{"formula": "NiAu2", "sg": "I4/mmm", "case": "(110) surface, 8.0 Å film", "xc": "HSE06 hybrid DFT", "remark": "doubtful", "electronic density of states near the Fermi level (within about 0.2 eV) [states/eV per atom]": 0.522}
{"formula": "Rh3Co7", "sg": "Amm2", "case": "(110) surface, 7.8 Å film", "xc": "DFT (PBEsol)", "electronic density of states near the Fermi level (within about 0.2 eV) [states/eV per atom]": 1.199, "spin polarization ratio near the Fermi energy [%]": -40.44, "maximum spin magnetic moment on a single atom [μ_B]": 1.998}
{"formula": "Ti5AlSb2", "sg": "I4/mcm", "case": "(101) surface, 11.5 Å film", "xc": "HISS", "electronic density of states near the Fermi level (within about 0.2 eV) [states/eV per atom]": 0.447}
{"formula": "Co5GaAl4", "sg": "P4/mmm", "case": "(110) surface, 8.0 Å film", "xc": "HSE06 hybrid DFT", "electronic density of states near the Fermi level (within about 0.2 eV) [states/eV per atom]": 0.324}
{"formula": "Ni1 P2 Zr1", "sg": "#129", "case": "(100) facet, thickness t = 7.2 Å", "xc": "r2SCAN meta-GGA", "electronic density of states near the Fermi level (within about 0.2 eV) [states/eV per atom]": 0.614}
{"formula": "Ge1 Nb1 Ti1", "sg": "#129", "xc": "HSE06 hybrid DFT", "electronic density of states near the Fermi level (within about 0.2 eV) [states/eV per atom]": 0.461}
{"formula": "Mg3Ru2PtSn3", "sg": "P-62m", "case": "(10-10) surface, 19.4 Å film", "xc": "BEEF-vdW", "remark": "doubtful", "electronic density of states near the Fermi level (within about 0.2 eV) [states/eV per atom]": 0.496}
{"formula": "Mn1 Ta1 Ti2", "sg": "#123", "case": "(110) facet, thickness t = 4.2 Å", "xc": "rev-vdW-DF2", "electronic density of states near the Fermi level (within about 0.2 eV) [states/eV per atom]": 1.278}
{"formula": "Ag4 Zn5", "sg": "#139", "case": "(100) facet, thickness t = 8.2 Å", "xc": "DFT-LDA", "electronic density of states near the Fermi level (within about 0.2 eV) [states/eV per atom]": 0.310}
{"formula": "Rh3 Sn4", "case": "film, in (100) orientation,, thickness ≈ 12 Å, Co substituted for the outermost Rh", "xc": "HISS", "electronic density of states near the Fermi level (within about 0.2 eV) [states/eV per atom]": 0.358, "spin polarization ratio near the Fermi energy [%]": -6.30, "maximum spin magnetic moment on a single atom [μ_B]": 1.991}
{"formula": "Al2 In1 Ti3", "sg": "#123", "case": "(110) facet, thickness t = 8.1 Å", "xc": "rev-vdW-DF2", "electronic density of states near the Fermi level (within about 0.2 eV) [states/eV per atom]": 1.151}
{"formula": "N5 Ti2 Zr3", "sg": "#71", "case": "(010) facet, thickness t = 6.7 Å", "xc": "HSE12s", "remark": "doubtful", "electronic density of states near the Fermi level (within about 0.2 eV) [states/eV per atom]": 0.363}
{"formula": "Ti1 Zn1 Zr4", "sg": "#123", "case": "(101) facet, thickness t = 9.0 Å", "xc": "DFT (PBEsol)", "electronic density of states near the Fermi level (within about 0.2 eV) [states/eV per atom]": 1.355}
{"formula": "In3Se", "sg": "R-3m", "case": "(10-10) surface, 6.8 Å film", "xc": "r2SCAN meta-GGA", "electronic density of states near the Fermi level (within about 0.2 eV) [states/eV per atom]": 0.304}
{"formula": "Al3 Ge2 Sc2", "sg": "#12", "case": "(100) facet, thickness t = 4.8 Å", "xc": "DFT (PBEsol)", "electronic density of states near the Fermi level (within about 0.2 eV) [states/eV per atom]": 0.580}
{"formula": "Ge2 Ni3", "sg": "#166", "case": "(0001) facet, thickness t = 6.1 Å", "xc": "HISS", "electronic density of states near the Fermi level (within about 0.2 eV) [states/eV per atom]": 0.522}
{"formula": "Po", "sg": "Pm-3m", "case": "(311) surface, 5.0 Å film", "xc": "DFT-LDA", "electronic density of states near the Fermi level (within about 0.2 eV) [states/eV per atom]": 0.783}
{"formula": "Cu2 Ni1", "sg": "#164", "xc": "r2SCAN meta-GGA", "electronic density of states near the Fermi level (within about 0.2 eV) [states/eV per atom]": 0.567, "average Fermi velocity [10⁵ m/s]": 5.004}
{"formula": "Sc6 Si1 Zn5", "sg": "#65", "case": "(010) facet, thickness t = 14.0 Å", "xc": "r2SCAN meta-GGA", "electronic density of states near the Fermi level (within about 0.2 eV) [states/eV per atom]": 0.858}
{"formula": "Cu1 Pt2", "case": "film, in (0001) orientation,, thickness ≈ 13 Å, Au substituted for the outermost Pt", "xc": "r2SCAN meta-GGA", "electronic density of states near the Fermi level (within about 0.2 eV) [states/eV per atom]": 0.462}
{"formula": "Nb1 Rh1 Se2 Te2", "sg": "#6", "case": "free-standing 2D crystal, 2-layer slab", "xc": "rev-vdW-DF2", "electronic density of states near the Fermi level (within about 0.2 eV) [states/eV per atom]": 0.181}
{"formula": "Co1 Cu1 Pt2", "case": "film, in (110) orientation,, ≈8-Å-thick layer", "xc": "r2SCAN meta-GGA", "electronic density of states near the Fermi level (within about 0.2 eV) [states/eV per atom]": 0.753, "spin polarization ratio near the Fermi energy [%]": -37.67, "maximum spin magnetic moment on a single atom [μ_B]": 2.254}
{"formula": "Ag8 Ga1", "sg": "#139", "case": "(110) facet, thickness t = 12.1 Å", "xc": "r²SCAN+SOC", "electronic density of states near the Fermi level (within about 0.2 eV) [states/eV per atom]": 0.305}
{"formula": "Co2 Ga3 Ni1", "sg": "#123", "case": "(110) facet, thickness t = 5.9 Å", "xc": "r2SCAN meta-GGA", "electronic density of states near the Fermi level (within about 0.2 eV) [states/eV per atom]": 0.805}
{"formula": "MgLaNi2P2", "sg": "P-3m1", "case": "(11-20) surface, 4.0 Å film", "xc": "r²SCAN+rVV10", "electronic density of states near the Fermi level (within about 0.2 eV) [states/eV per atom]": 0.517}
{"formula": "Al1 Cu5", "sg": "#189", "case": "(10-10) facet, thickness t = 3.8 Å", "xc": "r²SCAN+D4", "electronic density of states near the Fermi level (within about 0.2 eV) [states/eV per atom]": 0.338}
{"formula": "Ag5 Al3", "sg": "#12", "case": "(100) facet, thickness t = 4.6 Å", "xc": "HSE06 hybrid DFT", "electronic density of states near the Fermi level (within about 0.2 eV) [states/eV per atom]": 0.265}
{"formula": "C1 Ca2 Ga1 Ni2", "sg": "#71", "case": "(100) facet, thickness t = 4.0 Å", "xc": "r²SCAN+rVV10", "electronic density of states near the Fermi level (within about 0.2 eV) [states/eV per atom]": 1.075}
{"formula": "Ni4 Pd1", "case": "film, in (110) orientation,, approximately 9 Å thick, {100} in cubic notation, with gold replacing the outermost palladium", "xc": "HISS", "remark": "doubtful: the run may have ended in a false, metastable or unconverged electronic or spin state", "electronic density of states near the Fermi level (within about 0.2 eV) [states/eV per atom]": 0.199, "spin polarization ratio near the Fermi energy [%]": -6.25, "maximum spin magnetic moment on a single atom [μ_B]": 1.018}
{"formula": "Mo2 S3 Se3 Ta1", "sg": "#8", "xc": "r²SCAN-L", "electronic density of states near the Fermi level (within about 0.2 eV) [states/eV per atom]": 0.345}
{"formula": "half-Heusler ZrRuSb", "case": "(110) facet, thickness t = 11.1 Å", "xc": "r²SCAN+SOC", "electronic density of states near the Fermi level (within about 0.2 eV) [states/eV per atom]": 0.888}
{"formula": "CaNi2Cu4", "sg": "I4/mmm", "case": "(101) surface, 3.8 Å film", "xc": "DFT (PBEsol)", "remark": "doubtful", "electronic density of states near the Fermi level (within about 0.2 eV) [states/eV per atom]": 0.770}